{"compound": "CdCe2Cs2S6", "space_group": "C2/m", "method": "r2SCAN+rVV10", "mean atomic volume [Å³ per atom]": 31.2}
{"compound": "MnNi9In2", "space_group": "P4/mmm", "method": "r2SCAN", "mean atomic volume [Å³ per atom]": 12.2}